First-principles data

According to PBEsol+DMFT, La$_{2}$NiCuO$_{6}$ (R-3) has a largest paramagnetic-state d-shell local moment at long times of 0.469 Bohr magnetons, a max. d-shell μ$_{inst}$ of 1.217 Bohr magnetons and a ratio of the quasiparticle effective mass to the band mass of 2.437. At the PBEsol+DMFT level, Na2MnP2O7 (P-1) shows a largest paramagnetic-state d-shell local moment at long times of 4.873 Bohr magnetons and a max. d-shell μ$_{inst}$ of 4.885 Bohr magnetons. According to PBEsol+DMFT, Br substituting for S in Lu2FeS4 (Fd-3m) (1 in 16) has a largest paramagnetic-state d-shell local moment at long times of 3.442 Bohr magnetons and a max. d-shell μ$_{inst}$ of 3.505 Bohr magnetons. At the PBEsol+DMFT level, TiHf$_{2}$NbO$_{8}$ (Pmm2) shows a largest paramagnetic-state d-shell local moment at long times of 0.136 Bohr magnetons and a max. d-shell μ$_{inst}$ of 1.429 Bohr magnetons. According to PBEsol+DMFT, neutral V$_{\mathrm{Ba}}$ (9-fold site) in Ba$_{3}$LaFe$_{2}$O$_{9}$ (P-3m1) (supercell of 30 atoms) has a largest paramagnetic-state d-shell local moment at long times of 2.994 Bohr magnetons and a max. d-shell μ$_{inst}$ of 3.244 Bohr magnetons. According to PBEsol+DMFT, Al$_{\mathrm{Sn}}$ (6-fold site) in CuCo$_{2}$Sn$_{2}$ (Pmma) (12.5% Al doping) has a largest paramagnetic-state d-shell local moment at long times of 0.271 Bohr magnetons and a max. d-shell μ$_{inst}$ of 1.375 Bohr magnetons. At the PBEsol+DMFT level, Li$_{\mathrm{Ti}}$ (12-fold site) in Ti$_{5}$Se$_{4}$ (I4/m) (1 out of 15) shows a largest paramagnetic-state d-shell local moment at long times of 0.246 Bohr magnetons and a max. d-shell μ$_{inst}$ of 1.658 Bohr magnetons. At the PBEsol+DMFT level, a (010) slab of Zr$_{2}$Ti$_{2}$C$_{3}$ (C2/m) (4.8-Å-thick slab) shows a largest paramagnetic-state d-shell local moment at long times of 0.191 Bohr magnetons, a max. d-shell μ$_{inst}$ of 1.571 Bohr magnetons and a ratio of the quasiparticle effective mass to the band mass of 1.116.